DFT results

When a surface Zn atom (bonded to 2 O, and to 2 Cl of the adsorbate; 0.2 Å above the adsorbate-free surface's top heavy atom) beside the adsorbed product of the step MoO2Cl* → MoO2* + Cl* (earlier: MoO2Cl2 dissociates at its bond to Cl) on wurtzite (B4) ZnO with a bare (10-10) surface (coverage 0.75 per nm²) is calculated with r2SCAN+rVV10 (remark: the product may have lower forms), the d_min(Zn–O) is 1.95 Å, the distance from Zn to its farthest bonded O neighbor is 1.96 Å, the length of the shortest zinc–chlorine bond to the adsorbate is 2.33 Å and the longest Zn–Cl bond length to the adsorbate is 2.62 Å.
We ran r2SCAN+rVV10 on a surface Zn atom (bonded to 3 O, and to P of the adsorbate; 1.6 Å below the adsorbate-free surface's top heavy atom) beside intact adsorbed PH3 on clean surface of InGaZnO4 in the amorphous phase (coverage 0.86 per nm²) (remark: one small patch, and a learned potential made the glass) and found that its d_min(Zn–O) is 1.90 Å, its distance from Zn to its farthest bonded O neighbor is 2.04 Å and its bond length between surface Zn and adsorbate P is 2.38 Å.